Calculated properties

| crystal | space group | theory | formation energy [eV per atom] |
|---|---|---|---|
| Sc3CuC4 | Immm | r2SCAN | -0.44 |
| rhombohedral Ca$_2$Pd$_{15}$Sr$_2$ | R$\bar{3}$m, No. 166 | r2SCAN | -0.44 |
| YCo2B2C | I4/mmm | r2SCAN | -0.42 |
| trigonal AgI$_3$Mg | P$\bar{3}$1m, No. 162 | r2SCAN+rVV10 | -0.81 |
| monoclinic F$_6$Rb$_5$ | C2/m, No. 12 | r2SCAN | -2.56 |
| monoclinic Ba$_2$HO$_6$Os | Cm, No. 8 | r2SCAN | -2.03 |
| cubic MnNb$_3$ | Fm$\bar{3}$m, No. 225 | r2SCAN | 0.07 |
| orthorhombic Nb$_3$TaZr | Cmcm, No. 63 | r2SCAN | 0.07 |
| triclinic Ag$_3$Br$_2$Cl$_6$Co | P$\bar{1}$, No. 2 | r2SCAN+U | -0.57 |
| orthorhombic Al$_4$IrSr | Cmcm, No. 63 | r2SCAN | -0.53 |
| orthorhombic AsHgLi | Fddd, No. 70 | r2SCAN | -0.39 |
| orthorhombic Ir$_5$RhTi$_2$ | Pbam, No. 55 | r2SCAN | -0.77 |
| tetragonal At$_4$Cs$_5$H | I4, No. 79 | r2SCAN+rVV10 | -1.28 |
| tetragonal Mn$_3$Pt$_{12}$Si | P4/mmm, No. 123 | r2SCAN | -0.47 |
| tetragonal IrMn$_4$V$_5$ | P4/mmm, No. 123 | r2SCAN | -0.27 |
| orthorhombic Ga$_4$La$_3$Pt$_4$ | Immm, No. 71 | r2SCAN | -1.12 |
| orthorhombic BGeNb$_3$ | Cmcm, No. 63 | r2SCAN | -0.59 |
| AuCu3-type In$_3$Sc | Pm$\bar{3}$m, No. 221 | r2SCAN | -0.40 |
| triclinic Al$_2$HgSeTe$_3$ | P1, No. 1 | r2SCAN+rVV10 | -0.54 |
| C11H16N2O6Zn | P1 | r2SCAN+rVV10 | -0.49 |
| tetragonal Cu$_3$GdO$_8$Pb$_2$Sr$_2$ | P4/mmm, No. 123 | r2SCAN+U | -1.96 |
| orthorhombic Cr$_2$CuO$_8$W | Cmmm, No. 65 | r2SCAN+U | -1.86 |
| Rb2SnTe2 | Cmc21 | r2SCAN+rVV10 | -0.88 |
| hexagonal GeMn$_3$Si$_2$Ti$_3$ | P$\bar{6}$2m, No. 189 | r2SCAN | -0.62 |
| La3Mg2Pd3 | P63/mcm | r2SCAN | -0.66 |
| TlGaBr4 | P21/c | r2SCAN+rVV10 | -1.00 |
| orthorhombic AgCdCl$_5$Na$_2$ | Cmc2$_1$, No. 36 | r2SCAN+rVV10 | -1.54 |
| tetragonal Hf$_{10}$Sb$_5$V | I422, No. 97 | r2SCAN | -0.50 |
| monoclinic C$_7$H$_{16}$N$_2$O$_4$ | P2$_1$, No. 4 | r2SCAN+rVV10 | -0.47 |
| orthorhombic Au$_4$Cu$_3$Ni | Pmmm, No. 47 | r2SCAN | -0.01 |
| orthorhombic P$_2$Rh$_3$Sr$_3$ | Pnma, No. 62 | r2SCAN | -0.88 |
| orthorhombic Br$_4$CdLiNa | Imma, No. 74 | r2SCAN+rVV10 | -1.44 |